DFT results

Crystal; Space group; System; Theory; Remark; Result
Nb6GaSb; P-4m2; 2/2 superlattice; PET-OMAD-S (machine-learned potential); -; cell volume per atom 17.4 A^3/atom
YInCl2; -; sheet, two layers, parallel, Cl over Cl; PBE+D3(BJ); -; "lattice parameter a 3.608 Å; mean distance to the closest neighbouring atom 2.744 Å; geometric thickness (center to center of the outermost atoms) 15.60 Å; spacing d between monolayer centers in the bilayer 9.547 Å"
SrCaCo2O4; P4/mmm; 2/2 superlattice; PBE; -; "electronic DOS in a window of about ±0.4 eV centered on the Fermi energy 0.669 states/eV per atom; spin polarization P close to the Fermi level -73.46 %; largest local spin magnetic moment μ_spin 1.847 Bohr magnetons"
Sn2SiGeC4; P3m1; 3/3 superlattice; PBEsol+D3(BJ); -; effective mass of electrons 0.38 m_e
V2GaN; P63/mmc; -; PBEsol; doubtful: it includes the strain energy of another functional's geometry; heat of formation -0.87 eV/atom
TaNb3Bi2P2; Pmm2; -; rSCAN; -; electronic DOS in a window of about ±0.4 eV centered on the Fermi energy 0.407 states/eV per atom
manganese disulphide; -; freestanding sheet, bilayer, 180° twist, S on top of S; LDA; -; work function φ 6.01 eV
Li2TaNbO6; R3; 1/1 superlattice; r²SCAN; -; calculated energy gap 3.93 eV
Ga3SbPAs; Pm; 2/2 superlattice; PBE; -; heat of formation -0.27 eV/atom
NbWSe2Te2; P3m1; -; PBE+D3(BJ); -; "density 8.462 g cm⁻³; mean distance to the closest neighbouring atom 2.630 Å; lattice parameter a 3.456 Å; c 13.09 Å; average distance from Se to its 3 nearest neighbors 2.568 Å"
GaBNAs; P3m1; -; PBEsol; -; "density 5.552 g cm⁻³; mean distance to the closest neighbouring atom 1.798 Å; lattice parameter a 3.269 Å; c 5.477 Å; average B nearest-neighbor distance 1.569 Å"
GeSSe; -; freestanding sheet, double layer, interlayer rotation 180°, Se at the S top site; PBE+D3(BJ); -; "lattice parameter a 3.498 Å; mean distance to the closest neighbouring atom 2.478 Å; geometric thickness (center to center of the outermost atoms) 9.521 Å; spacing d between monolayer centers in the bilayer 6.601 Å"
platinum(IV) selenide; -; freestanding sheet, parallel-stacked bilayer, Se on top of Pt; PBE+D3(BJ); -; calculated energy gap 0.65 eV
LaScTaNbO8; Cm; 1 + 1 superlattice; HSE06+D3(BJ)-ATM; -; calculated energy gap 4.52 eV
IrCoSi2; Pmc21; -; PBE; -; heat of formation -0.62 eV/atom
Ta2WCo; Fm-3m; -; PBE; -; "density 15.79 g cm⁻³; mean distance to the closest neighbouring atom 2.744 Å; lattice parameter a 6.336 Å; average distance from W to its 8 nearest neighbors 2.744 Å"